First-principles data

formula, case, method, remark, result
"amorphous Si28B6P4O75 (BPSG, 3 B : 2 P : 14 Si)", "reaction P-O + HCl → P-Cl + H-O of one molecule with one P-O bond, at a single typical bond 1.56 Å long, where the attacked phosphorus has 4 P–O bonds and the leaving oxygen has 1 O–P and 1 O–Si bonds 138° apart", rev-vdW-DF2 on r2SCAN+rVV10 geometries, the same calculation in r2SCAN+rVV10 missed its lab check on reaction energies; the glass is a bond-switching model, "energy of reaction from the separated gas molecule and glass, negative when energetically favored 0.66 eV"
2×1-reconstructed Si(001) with all other surface sites terminated by H, "reaction F* + H* → HF(g) (recombinative desorption) at facing atoms of two dimer rows (Ge-F and Ge-H), 2.36 nm² supercell", HSE06-D3(BJ)//r2SCAN+rVV10, "r2SCAN+rVV10 missed its lab check on barriers; a state with two lone dangling bonds may have a lower, spin-polarized form", energy barrier 2.17 eV; reverse barrier from the adsorbed products 0.34 eV; effective barrier with desorption included (largest climb from any state to a later one along the reaction path) 2.17 eV
Cl occupying the oxygen site in amorphous 2:3:1 In-Ga-Zn oxide, "E_F = E_CBM, μ referenced to ½Cl2 and ½O2", r²SCAN, a learned potential made the glass; not checked against measurements, standard deviation of the site-dependent formation energy for the charge state q = +1 0.35 eV
"Al2O3(0001) (α phase, bare surface)", "reaction AlCl3(CH3CN)* + CH3CN(g) → AlCl3(CH3CN)2* at a top Al atom (originally bonded to 3 O), 1.37 nm² surface cell", ωB97M-V//r2SCAN+rVV10, not checked against measurements; a state may be metastable; crowded by its periodic images, ligand-uptake reaction energy -0.59 eV
sinoite (disilicon dinitride oxide), "substitutional scandium impurity at the silicon site, charge +1, spin 1, about C1 symmetry, nucleus: N with 2 Si at 1.73 Å and 1 Sc at 2.08 Å, 3.0 Å from the atom with the most spin", r2SCAN on HSE06 geometries, in a test radical the isotropic part was over 25% off the all-electron value, ¹⁴N Fermi contact hyperfine constant 17.7 MHz; axial part b of the ¹⁴N hyperfine interaction (A∥ = a_iso + 2b) 14.8 MHz
bare W(110), "C atom (in C5H5Co; bonded to H, 2 C and Co; one of 5 alike) of the adsorbed product of the step Co(C5H5)(CO)* → Co(C5H5)* + CO* (earlier: CoCp(CO)2 dissociates at its bond to CO), coverage 0.88 per nm²", r2SCAN+rVV10, the product may have lower forms, bond length d(C-H) 1.08 Å; minimum C–C bond length 1.42 Å; largest bond length d(C–C) 1.43 Å; bond length d(C-Co) 2.10 Å; height above the topmost non-hydrogen atom of the adsorbate-free surface 3.5 Å
Ru in place of one Si atom 5.0 Å below the Si/Ti-terminated TiSi(210) surface, axes b < c < a, rev-vdW-DF2, this method missed its lab check on pure metals, Ru_Si defect formation energy with chemical potentials from solid Ru and solid Si 1.52 eV
Zr(C4H4O6)(OH)(H2O)4⁺ (aq), "distorted pentagonal bipyramidal, singlet, ligand bound by 1 alcohol O and 1 carboxyl O, protonated at alcohol O and carboxyl O; ligand, in any protonation state: L-tartrate", B3LYP-D4/C-PCM with no outer waters, -, interatomic distance between Zr and the ligand's alcohol O 2.022 Å; distance from the Zr center to the coordinated carboxyl oxygen 2.167 Å; Zr–OH bond length 1.968 Å; distance from Zr to the nearest coordinated water oxygen 2.286 Å; maximum Zr–O(water) bond length 2.341 Å